{"compound": "amorphous oxide with a metal composition of In:Ga:Zn = 2:3:1", "system": "Ga atom (bonded to 5 O; 3.60 Å from the defect) at an O vacancy (charge +2; the missing O was bonded to 2 In and 2 Ga; nearest metals Ga at 2.2 Å, In at 2.4 Å, In at 2.5 Å, Ga at 3.0 Å and Ga at 3.3 Å)", "method": "LAK on r2SCAN geometries", "remark": "such values missed their lab check; a learned potential made the glass", "⁷¹Ga NMR quadrupolar coupling parameter C_Q [MHz]": 28.9}
{"compound": "β-ZrF4(100) with one added ZrF4 unit", "system": "ligand transfer F* + TiCl4 → Cl* + TiFCl3, which hands Cl to the added Zr atom (originally bonded to 6 F; already with 2 Cl in place of as many F), 1.54 nm² cell", "method": "RPBE//r2SCAN+rVV10", "remark": "not checked against measurements", "adsorption energy of the reactant in the initial state, negative when bound [eV]": 1.05, "E(adsorbed products) − E(separated reactants) [eV]": 0.93}
{"compound": "atomic F on the Ru/Si-terminated CsCl-type RuSi(110) surface", "system": "1.4 F atoms/nm², most stable site", "method": "BEEF-vdW on rescaled rev-vdW-DF2 geometries", "remark": "the same calculation in rev-vdW-DF2 missed its lab check on pure metals", "binding energy of F with respect to gaseous HF less half a H2 molecule, negative if exothermic [eV]": -0.89}
{"compound": "ordered Hf0.5Zr0.5O2", "space_group": "Pc, monoclinic", "system": "W_Hf–Y_Hf pair, polar orthorhombic phase, Hf and Zr in alternate (001) planes, charge 0, spin 1/2, about C1 symmetry, nucleus: O with 1 W at 2.00 Å, 2 Zr at 2.15 to 2.27 Å and 1 Hf at 2.36 Å, 2.0 Å from the atom with the most spin", "method": "r2SCAN on HSE06 geometries", "remark": "in a test radical the isotropic part was over 25% off the all-electron value", "¹⁷O isotropic hyperfine coupling constant [MHz]": -1.25, "¹⁷O anisotropic hfi parameter (A∥ − a)/2 [MHz]": -3.89}
{"compound": "amorphous oxide with a metal composition of In:Ga:Zn = 5:1:3", "system": "O atom (bonded to 1 In and 2 Ga; 3.03 Å from the defect) at interstitial H (charge -1; as a hydroxyl; nearest metals In at 2.5 Å, In at 2.6 Å, In at 2.6 Å, Ga at 2.7 Å and Zn at 3.0 Å)", "method": "LAK on r2SCAN geometries", "remark": "such values missed their lab check; a learned potential made the glass; it may ionize in a larger cell; metals trap two of the electrons, and in HSE06 such forms are almost never as stable as charge +1", "¹⁷O quadrupolar coupling constant C_Q [MHz]": 4.71}
{"compound": "bare monoclinic HfO2(001)", "system": "O atom (bonded to 2 O) of intact adsorbed O3, coverage 0.95 per nm²", "method": "r2SCAN ΔSCF on r2SCAN+rVV10 geometries", "remark": "its lab check passed, but had no case like this; the surface is metastable, as it has a lower form; at best metastable, as a reacted form is lower; a bond of the surface opens", "initial-state term of ΔE_B(O 1s) relative to the substrate line [eV]": 4.16}
{"compound": "the reaction IrO(Cp)* → IrO* + (Cp)* on Ir(100)", "method": "optB88-vdW//rev-vdW-DF2", "remark": "the same calculation in rev-vdW-DF2 missed its lab check; an adsorbate's ring lies on the surface, and has nearly left its metal", "transition-state energy relative to the adsorbed reactant [eV]": 0.28}
{"compound": "zircon (O4SiZr)", "system": "La_Zr–N_O pair, charge +1, spin 1/2, about C1 symmetry, nucleus: La with 7 O at 2.29 to 2.47 Å and 1 N at 2.64 Å, part of the defect, 2.64 Å from the atom with the most spin", "method": "HSE06", "remark": "a lower, rearranged state exists; the isotropic part lacks core polarization", "lanthanum-139 principal hyperfine constant closest to zero [MHz]": 15.3, "lanthanum-139 principal hyperfine constant A_2 (second largest in magnitude) [MHz]": 15.5, "principal ¹³⁹La hyperfine coupling of largest magnitude [MHz]": 86.4}
{"compound": "bixbyite In2O3", "space_group": "Ia-3, cubic", "system": "N_O–Sn_In pair, charge +1, spin 1/2, on the In site with 6 O at a mean 2.18 Å, about C1 symmetry, nucleus: O with 4 In at 2.10 to 2.24 Å, 2.92 Å from the atom with the most spin", "method": "HSE06", "¹⁷O isotropic hyperfine coupling constant [MHz]": -5.59, "¹⁷O anisotropic hfi parameter (A∥ − a)/2 [MHz]": -6.56, "¹⁷O quadrupole coupling constant [MHz]": -2.35, "EFG asymmetry parameter η": 0.72, "Voronoi spin population of the atom [electrons]": 0.033, "local s-channel spin population (PAW-sphere projection) [electrons]": 0.001}
{"compound": "4H-CSi", "space_group": "P63mc, hexagonal", "system": "C_i–O_i pair, net spin 1 μB at charge -1 and 0 μB at charge -2", "method": "HSE06", "remark": "such barriers missed their lab check, and real ones can be far lower", "electron capture barrier E_b (classical, CCD, initial charge state q = -1) [eV]": 0.19, "nonradiative electron capture barrier in the Marcus approximation, charge state -1 before capture [eV]": 0.08, "Marcus hole-capture barrier, q = -2 [eV]": 1.82}
{"compound": "hexagonal La2O3", "system": "point defect Cr_La, net spin 5 μB at charge -2 and 4 μB at charge -3", "method": "HSE06", "remark": "one charge is never the lowest (negative U); the spin is unsure; it has rearranged away from the named sites; such values missed their lab check", "energy released on relaxing charge state -2 from the equilibrium geometry of charge state -3 to its own [eV]": 0.90, "Huang–Rhys S of the final charge state -2 after a vertical transition at the geometry of charge state -3": 54, "effective phonon frequency ħΩ for charge state -2 in the -2/-3 configuration coordinate diagram [meV]": 12, "effective phonon frequency ħΩ for charge state -3 in the -2/-3 configuration coordinate diagram [meV]": 13}
{"compound": "α-Al2O3", "space_group": "R-3c", "system": "Ca on Al's site next to a vacancy of O, charge +2, spin 1/2, about C1 symmetry", "method": "DD-PBE0 on HSE06 geometries", "total spin population on the Al atoms [electrons]": -0.02, "total spin population on the Ca atoms [electrons]": 0.00, "total spin population on the O atoms [electrons]": 1.02}
{"compound": "bare W(110)", "system": "gain peak (mostly the C-O stretch of O bonded to C and W; the lower in wavenumber of 2 such) in the infrared difference spectrum (after less before, reacting groups only, field normal to the surface, 20 cm-1 line width) of the step Ru(dmbd)(CO)3 → Ru(dmbd)(CO)2* + CO* (dmbd = 2,3-dimethylbutadiene), 1.1 nm² cell", "method": "r2SCAN+rVV10", "remark": "not checked against measurements; the product may have lower forms", "integrated absorption intensity A gained per cell, as for one IR line of equal height [km/mol]": 7.1}
{"compound": "gaseous Ir(OH)2", "system": "name: dihydroxoiridium", "method": "G0W0@ωB97X-D3(BJ)//ωB97X-D3(BJ)", "remark": "not checked against measurements; a ground state's spin is unsure; spin-contaminated", "negative of the energy of occupied level 13 relative to vacuum, counted from the highest, degenerate levels grouped [eV]": 31.2, "negative of the energy of occupied level 14 relative to vacuum, counted from the highest, degenerate levels grouped [eV]": 31.7}
{"compound": "Se on Si's site near the interface of pseudomorphic Si0.75Ge0.25 on Si(001)", "system": "2.0 Å into the Si from interface 1, at a site bonded to 4 Si", "method": "TASK", "remark": "one site in one model; the same calculation in HSE06 missed its lab check", "defect effective U parameter centered on charge state +1 [eV]": 0.40}
{"compound": "bare monoclinic WO3(001)", "system": "reaction AlMe3 → AlMe2* + Me* (dissociative adsorption), 1.08 nm² cell", "method": "rev-vdW-DF2//r2SCAN+rVV10", "remark": "r2SCAN+rVV10 missed its lab check on barriers; charge probably enters the slab's conduction band, so it's sensitive to the k-mesh and method", "transition-state energy relative to the adsorbed state [eV]": 0.69, "ΔE‡_overall, largest rise from any state to a subsequent one [eV]": 0.69}
{"compound": "Mo", "space_group": "Im-3m", "system": "ordered alloy with Zn on 1 of 16 Mo sites, neutral Mo15Zn cell of symmetry Pm-3m", "method": "r2SCAN", "mean a-axis lattice parameter in terms of the host cell [Å]": 3.145}
{"compound": "O interstitial near the amorphous HfO2/amorphous InGa3Zn2O8 interface", "system": "0.3 Å into the amorphous InGa3Zn2O8 from interface 1, bonded to 1 O + 2 Zn at charge +1, bonded to 2 Hf + 2 Zn at charge -2", "method": "HISS", "remark": "one site in one model; includes a wider rearrangement of the stack; the same calculation in HSE06 missed its lab check", "defect effective U parameter centered on charge state -1 [eV]": -0.54}
{"compound": "InP", "system": "P_In–H_i pair, charge +1", "method": "r2SCAN", "mean Bader charge per atom for 3 In atoms lying 5.2 Å from the defect center [e]": 0.83}
{"compound": "V_O near the a-SiO2/a-InGaZnO4 interface", "system": "0.7 Å into the amorphous InGaZnO4 from interface 2", "method": "HISS", "remark": "one site in one model; one charge is only metastable; includes a wider rearrangement of the stack; the same calculation in HSE06 missed its lab check", "Fermi level above the amorphous InGaZnO4 VBM at which charge states 0 and -2 have equal formation energy [eV]": 4.83, "Fermi level above the amorphous InGaZnO4 VBM at which charge states -1 and -2 have equal formation energy [eV]": 4.59}
{"compound": "a Si dangling bond (backed by three C) near the interface of nitrided SiO2 on the polar faces of 4H-SiC", "system": "0.7 Å into the 4H-SiC from interface 1, the Si face, (0001), of 4H-SiC against nitrided SiO2, total charge 0, reaction: Si-H + HF → Si-F + H2", "method": "r2SCAN+rVV10 + transition-state theory with a kT/h prefactor", "remark": "one path at one site in one model; not checked against measurements", "log10 of the ZPE-corrected forward rate constant in s⁻¹ at 125 °C": -6.5, "log10 of the ZPE-corrected forward rate constant in s⁻¹ at 400 °C": 1.7}
{"compound": "reactant-side complex (gas-phase protolysis, In(OH)Cl2 + H2O → In(OH)2Cl + HCl)", "system": "singlet", "method": "ωB97X-D3(BJ)", "entropy change from the isolated reactants at 298 K and 1 bar [J/(mol K)]": -132.7, "net charge of the first reactant fragment from Hirshfeld population analysis [e]": -0.20}
{"compound": "amorphous oxide with a metal composition of In:Ga:Zn = 1:3:2", "system": "O atom (bonded to 2 Ga and 1 Zn; 3.46 Å from the defect) at interstitial H (charge +1; as a hydroxyl; nearest metals Zn at 2.5 Å, Zn at 2.5 Å, In at 2.6 Å, In at 2.7 Å and In at 2.8 Å)", "method": "LAK on r2SCAN geometries", "remark": "such values missed their lab check; a learned potential made the glass", "¹⁷O quadrupolar coupling constant C_Q [MHz]": 5.75}
{"compound": "glassy InGaZnO4", "system": "O atom (neighbours Ga at 1.79 Å (which has 4 O), Ga at 1.85 Å (3 O), Zn at 1.95 Å (4 O); 3.06 Å from the defect) at an O vacancy holding one H (charge 0; as H on metal; the missing O was bonded to 1 Ga and 2 Zn; nearest metals Zn at 1.8 Å, Ga at 1.9 Å, Zn at 2.0 Å, Zn at 2.7 Å and Zn at 3.3 Å)", "method": "LAK on r2SCAN geometries", "remark": "not checked against measurements; a learned potential made the glass; it may ionize in a larger cell; this form is never the stable one in HSE06", "¹⁷O isotropic hyperfine coupling constant [MHz]": -81.3, "smallest-magnitude ¹⁷O A-tensor principal component [MHz]": -74.0, "intermediate-magnitude principal value of the ¹⁷O hyperfine tensor [MHz]": -74.0, "principal ¹⁷O hyperfine coupling constant of largest magnitude [MHz]": -96.0}